Calculated properties

Task: estimate the r²SCAN+rVV10 result for wurtzite ZnO with Mg on 50% of the cation sites (stress-free, one quasi-random Zn24Mg24O48 cell, single domain).
Answer: frozen-ion piezoelectric stress coefficient e33 -0.39 C m⁻², ionic contribution to the piezoelectric coefficient e33 1.93 C m⁻² and clamped-ion elastic constant C33 283 GPa

Q: What does ωB97X-D3(BJ) give for an intermediate of the gas-phase addition OsO4 + BH3 → OsH(O)3(BH2O) (singlet, with both the old and the new bonds)?
A: The entropy with respect to the infinitely separated reactants (298 K, 1 bar) is -134.7 J/(mol K), the internuclear distance R(Os–B) of the additional bond between the two reactant fragments is 2.44 Å, the Os-B MBO (additional reactant–reactant bond) is 0.23 and the Hirshfeld group charge Q of the atoms originating from the first reactant is 0.14 e.

Q: What does r²SCAN+rVV10 give for β-Si3N4(0001) carrying NH2 at 6.0 per nm² and NH at 6.0 per nm², with 4.0 NH2 per nm² converted to Br (1.50 nm^2 surface supercell)?
A: The ΔV_vac relative to the unmodified surface, referenced to the bulk-like potential in the slab interior is 1.67 eV.

Task: estimate the HSE06 on r²SCAN geometries result for an In atom (bonded to 5 O; 3.98 Å from the defect) at an O vacancy (charge 0; the missing O was bonded to 1 In, 1 Ga and 2 Zn; nearest metals In at 1.6 Å, Zn at 1.8 Å, Ga at 2.3 Å, Zn at 2.8 Å and Ga at 3.4 Å) in InGaZnO4 (amorphous, quench rate = 270 K/ps) (remark: such values missed their lab check, which had only other elements; a learned potential made the glass).
Answer: C_Q(¹¹⁵In) 246 MHz

Q: What does r²SCAN+rVV10 give for a free-standing (011) slab of polar orthorhombic (Pca21) ZrO2 with 8 cation layers (polar axis [001], 3 added O (peroxo) per side per 38 Å² cell) (remark: not checked against measurements)?
A: The CN_eff (cation layer 7 from the polarization's positive face) is 6.7 and the CN_eff (cation layer 8 from the polarization's positive face) is 7.2.

Q: What does r²SCAN+rVV10 give for AlEt3 adsorbed on bare TiN(111), ending in Ti (associative (non-dissociative) adsorption at 1.08 nm⁻²) (remark: the program warned about an electronic state; the slab's magnetism is unchecked; the slab's magnetism is probably much exaggerated; at best metastable, as a reacted form is lower in r2SCAN+rVV10)?
A: The adsorbate net charge from Bader analysis is -2.09 e, the work function shift upon adsorption is -0.66 eV and the unsigned net spin moment of the adsorbate by Hirshfeld population analysis is 0.17 μ_B.

Task: estimate the RPBE//rev-vdW-DF2 result for the elementary step cyclo[CCHCHCHCH]* → cyclo[CCCHCHCH]* + H* on the Al/Ni-terminated NiAl(110) surface (remark: not checked against measurements).
Answer: ΔE_rxn (species adsorbed separately) 0.01 eV

Q: What does r²SCAN-D4//ωB97X-D3(BJ) give for the gas-phase dissociative ionization e⁻ + SiHClBr2 → SiHClBr + Br⁺ + 2 e⁻ (remark: not checked against measurements)?
A: The thermochemical onset at 0 K is 15.65 eV.